First-principles data

We ran r²SCAN on tetragonal Ge2SrZn2 (I4/mmm, #139) (-1% isotropic strain within the (001) plane) and found that its volume is 20.0 Å³/atom. We ran PW91 on tetragonal Mo2Ta (I4/mmm, #139) and found that its theoretical band gap is 0.00 eV.